AcTe3 (P21/m)
functional: r²SCAN+rVV10
magnetic moment: 0.00 Bohr magnetons per atom

Na2TaAs2 (Ibam)
functional: GGA-PBEsol
theoretical density: 4.94 g/cm3
energy relative to competing phases: 197 meV per atom
electronic density of states at the Fermi level N(EF): 0.52 per eV per atom